HSE06 predicts that In at the Pd position (site 1 of 3) in tetragonal Sr2Pd4CuSn3 in P-4m2 (1 out of 16) has a substitution energy E_sub of 1.06 eV.

r2SCAN gives Ba substituting for Cs in Cs2PdH2 in I4/mmm (1 in 10) a substitution energy E_sub of -0.35 eV.

LDA predicts that Ag at the Ni position (next to 9 Ni and 3 Si) in hexagonal Ni5Si in P-62m (1 out of 30) (remark: doubtful: it includes the strain energy of another functional's geometry) has a substitution energy E_sub of 1.39 eV.

rVV10 predicts that Hg at the In position in zinc-blende InSb in F-43m (1 out of 16) (remark: doubtful: it includes the strain energy of another functional's geometry) has a substitution energy E_sub of 0.69 eV.

r²SCAN+rVV10 predicts that Ca at the Hf position (13-fold site) in tetragonal Hf5Te4 in I4/m (1 out of 15) (remark: doubtful: it includes the strain energy of another functional's geometry) has a substitution energy E_sub of 0.02 eV.

r2SCAN predicts that P substituting for Si (site 1 of 2) in NbMoSi2C4 in P3m1 (1 in 8) has a substitution energy E_sub of 0.77 eV.

HSE06+D3(BJ) predicts that Pt at the Nb position in 2H-NbSe2 in P63/mmc (1 out of 8) (remark: doubtful: it includes the strain energy of another functional's geometry) has a substitution energy E_sub of 1.77 eV.

PET-OMAD-S (machine-learned potential) gives Ag at the Au position in tetragonal BaAu2Ga2 in I4/mmm (1 out of 10) a substitution energy E_sub of 0.75 eV.

r2SCAN gives Te at the Br position (2-fold site) in tetragonal Rb2NaScBr6 in I4/m (1 out of 30) a substitution energy E_sub of 3.16 eV.

r2SCAN predicts that Be at the Zn position in gahnite (ZnAl2O4) (1 out of 8) has a substitution energy E_sub of -1.77 eV.

PBEsol gives vanadium at the Ta position (next to 7 Mo and 7 Ta) in rhombohedral Ta3Mo2 in R-3m (1 out of 21) a substitution energy E_sub of 0.24 eV.

PBEsol predicts that Cd substituting for Ag in Ni3AgCu4 in Pmm2 (1 in 4) has a substitution energy E_sub of -0.25 eV.

r2SCAN gives vanadium at the Ti position in trigonal Sr3Ti2RhO9 in P-3m1 (1 out of 6) a substitution energy E_sub of 1.45 eV.

HSE06 predicts that Pb at the In position (site 1 of 2) in orthorhombic In4GaAlAs6 in C222 (1 out of 8) (remark: doubtful: it includes the strain energy of another functional's geometry) has a substitution energy E_sub of 1.57 eV.

HSE06 predicts that Mg substituting for Zn in zinc-blende ZnS in F-43m (1 in 16) (remark: doubtful: it includes the strain energy of another functional's geometry) has a substitution energy E_sub of -1.13 eV.

MACE-MPA-0 (machine-learned potential) predicts that Sc substituting for Co in CoSn2 in I4/mcm (1 in 8) has a substitution energy E_sub of -0.43 eV.

r2SCAN gives S at the Br position in triclinic Ag3Br2Cl2 in P-1 (1 out of 10) a substitution energy E_sub of 1.54 eV.

r2SCAN predicts that Li at the Mg position in tetragonal BaMg2Ge2 in I4/mmm (1 out of 10) has a substitution energy E_sub of -0.12 eV.

r²SCAN+SOC gives Ge at the Sn position in trigonal Y3RhPd2Sn3 in P31m (1 out of 9) (remark: doubtful: it includes the strain energy of another functional's geometry) a substitution energy E_sub of 0.15 eV.

r2SCAN gives Mg at the Ti position in cubic Ti3AuC in Pm-3m (1 out of 21) a substitution energy E_sub of 1.28 eV.

PBEsol predicts that Cd at the Au position in orthorhombic Y2Au in Pnma (1 out of 8) has a substitution energy E_sub of 1.35 eV.

PET-MAD-S 1.6 (machine-learned potential) gives Pt substituting for Cu (next to 8 Cu and 4 Rh) in Rh2Cu5 in P-1 (1 in 20) a substitution energy E_sub of -0.33 eV.

LDA predicts that Cu at the Zn position in rhombohedral ordered Cd0.5Zn0.5Te in R3m (1 out of 7) (remark: doubtful: it includes the strain energy of another functional's geometry) has a substitution energy E_sub of 1.10 eV.

SCAN predicts that Mg at the Cu position in tetragonal LiLa2CuO2S2 in P-4m2 (1 out of 4) (remark: doubtful: it includes the strain energy of another functional's geometry) has a substitution energy E_sub of 0.39 eV.